Simulation summary

| Formula | Symmetry | System | Functional | Electron-phonon resistivity at 300 K [μΩ·cm] |
|---|---|---|---|---|
| TiAgInSn | Pmmm, #47 | - | r²SCAN | 20.2 |
| HfSi | Cmcm, #63 | - | r²SCAN | 12.0 |
| LaNiRuSi$_{2}$ | I$\bar{4}$m2, #119 | - | r²SCAN | 20.0 |
| TaPt$_{2}$ | Immm, #71 | - | PBEsol | 12.3 |
| PtAg | P$\bar{3}$m1, #164 | in the AuAg lattice | r²SCAN | 15.3 |
| SrMgAu5 | I-4m2 | - | PBEsol | 18.3 |
| Nb$_{3}$Au | Cmmm, #65 | - | PBEsol | 15.9 |
| Li$_{2}$RhGa | F$\bar{4}$3m, #216 | - | PBEsol | 7.9 |